Simulation summary

At the PBEsol level, the (001) surface of Al2Ga2O8Si [No. 12] (thickness t = 7.5 Å) (remark: doubtful: it includes the strain energy of another functional's geometry) shows a specific surface energy of 1.8 J m-2.
According to MS2, the (100) surface of FeSeTe [No. 31] (thickness t = 7.5 Å) (remark: doubtful: it includes the strain energy of another functional's geometry) has a specific surface energy of 1.2 J m-2.